DFT results

We ran rev-vdW-DF2 on the step CH3C(C)CH* → CH3CC* + CH* on the θ phase of CuAl2, (101) facet, Al/Cu-terminated (remark: not checked against measurements) and found that its ΔE_rxn (species adsorbed separately) is 1.04 eV. When the reaction N-SiH2(NHtBu)* + N → N-SiH(NHtBu)* + NH (hydrogen abstraction by a radical; following N-H* + SiH2(NHtBu)2 → N-SiH2(NHtBu)* + tBuNH2; the grafted Si is bonded to one NH of the surface) on β-Si3N4(0001) with NH2 at 6.0 × 10¹⁴ cm⁻² and NH at 6.0 × 10¹⁴ cm⁻² (periodic cell with a 1.50 nm² cross section) is calculated with RPBE//r2SCAN+rVV10 (remark: not checked against measurements), the reaction energy after byproduct desorption, relative to the separated reactants is 0.10 eV, the final-state energy with the by-product desorbed, referenced to the isolated reactants (best site found) is -0.15 eV, the energy of the adsorbed products relative to the separated reactants, prior to desorption is 0.04 eV and the volatile by-product desorption energy is 0.06 eV. We ran r2SCAN+rVV10//rev-vdW-DF2 on *Al(CH3)3 + *RuCl2(CO)3 → *Al(CH3)3Cl + *RuCl(CO)3 on the mixed Al/Ru-terminated RuAl(110) surface (remark: this method puts whole depositions too far uphill; the slab's lower magnetic state isn't used) and found that its ΔE_rxn (species adsorbed separately) is 0.19 eV. When the etch step (*Ge)GeHCl2 + H(g) → *Ge• + GeH2Cl2(g) (H• breaking the last Ge-Ge back bond) on Ge(111) with every top Ge atom bearing a single H (lateral cell area of 1.25 nm²) is calculated with r2SCAN+rVV10 (remark: not checked against measurements), the energy of the separated products relative to the separated reactants, at the most favourable site found is -0.83 eV. We ran r2SCAN+rVV10 on the etch step *Ga + *NH2 + HCl(g) → *Ga-Cl + NH3(g) (HCl turning NH2 into NH3; once the site has reacted with 1 HCl) on slab of GaN(10-10) with one NH2 adsorbed at each top-layer Ga site and one H at each top-layer N site (periodic slab with a lateral area of 0.99 nm²) (remark: not checked against measurements; includes the relief of any strain from the step before; other bonds change too) and found that its reaction energy ΔE_r (free reactants → free products) is -0.47 eV. We ran rev-vdW-DF2//r2SCAN+rVV10 on the etch step ClF3(g) → Cl (on 3 Ta) + 3 F (each on 3 Ta) (ClF3 breaking its Cl-F bond) on θ-TaN(0001) with Ta termination, bare (lateral cell area of 0.89 nm²) (remark: not checked against measurements; its electronic state is in doubt; the surface is metastable, as it has a lower form) and found that its product energy with respect to the separated reactants is -15.64 eV. We ran rev-vdW-DF2 on the reaction HfCp(NH)Cl3* → Hf(HCl)CpNCl2* on Hf/N-terminated HfN(100) (remark: this method puts whole depositions too far uphill; an adsorbate's ring lies on the surface, and has nearly left its metal) and found that its ΔE_rxn (species adsorbed separately) is 2.67 eV. We ran HSE06-D3(BJ)//r2SCAN+rVV10 with a ωB97M-V cluster correction on the etch step (*Si)(*SiH)2Si• + ClF3(g) → (*Si)(*SiH)2SiF + ClF2(g) (the dangling bond taking F from ClF3) on Si(110), with one H on each top Si atom (1.25 nm² cell) (remark: not checked against measurements; other bonds change too) and found that its ΔE (separated reactants → adsorbed products) is -6.81 eV. When the etch step *OH + *OH → *O + H2O(g) (H2O forming from OH and a neighbouring OH; once the site has reacted with 2 HCl) on adsorbate-free α-Al2O3(1-102) (periodic slab with a lateral area of 1.22 nm²) is calculated with HSE06-D3(BJ)//r2SCAN+rVV10 (remark: not checked against measurements; other bonds change too; the initial surface may have a lower form), the reaction energy (to the separated products, at the best site found) is 2.73 eV. We ran r2SCAN+rVV10//rev-vdW-DF2 on Al(CH3)2Cl2* → Al(CH3)2Cl* + Cl* over the clean Al-terminated D023-ZrAl3(110) surface (remark: this method puts whole depositions too far uphill) and found that its ΔE_rxn (species adsorbed separately) is -0.48 eV. When the reaction SiH3OC(CH3)(CHC(CH3)(O))* → acac* + SiH3* on Ni/Si-terminated NiSi(010) (axes b < a < c) (acac: acetylacetonate) is calculated with optB88-vdW//rev-vdW-DF2 (remark: not checked against measurements; a lower, chelated state may have been missed; a pose with a barely broken bond is lower), the ΔE_rxn (species adsorbed separately) is -0.49 eV. When the reaction Si-CH3 + HBr → Si-Br + CH4 of one molecule with one Si-CH3 bond in a-SiC:H (42 at.% H, Si40C44H60) (one Si–C bond (1.88 Å, chosen for a low saddle-point energy), Si under attack 4-fold coordinated by C, leaving C shared by 3 H and 1 Si at 106°, 108° and 120° to the bond) is calculated with r2SCAN+rVV10 (remark: this method missed its lab check on reaction energies; the glass is a bond-switching model), the reaction energy ΔE (from the isolated molecule and bare glass, byproduct released as gas, negative if favorable) is -1.26 eV. When the reaction Si-Si + HCl → Si-Cl + H-Si of one molecule with one Si-Si bond in silicon-rich amorphous SiN:H containing 13 at.% hydrogen (modeled as Si52N56H16) (average of 3 typical bonds) is calculated with r2SCAN+rVV10 (remark: this method missed its lab check on reaction energies; the glass is a bond-switching model; many such bonds gave no path; at some sites the attacked bond doesn't fully break), the energy of the product minus that of the free molecule plus the empty glass is 0.83 eV. We ran optB88-vdW//rev-vdW-DF2 on the dissociation of adsorbed SiH2Br to adsorbed SiHBr and H on Sc/Si-terminated ScSi(010) (unit cell with c < a < b) (remark: not checked against measurements; a bond is so stretched that an adsorbate may be little more than its pieces) and found that its ΔE_rxn (species adsorbed separately) is 0.71 eV. We ran rev-vdW-DF2 on H loss from cyclo[CH2CH2CHCHCH2CHCHCH]* to the surface, giving cyclo[CCHCH2CH2CHCHCH2CH]* + H*, on Pt(111) (remark: not checked against measurements) and found that its ΔE_rxn (species adsorbed separately) is 0.06 eV. We ran RPBE//rev-vdW-DF2 on the reaction Mo((CH3)3CN)2* → Mo(CH3C(CH2)(CH3)N)((CH3)3CN)* + H* on Si-terminated Mo5Si3(110) (remark: this method puts whole depositions too far uphill) and found that its ΔE_rxn (species adsorbed separately) is -0.65 eV.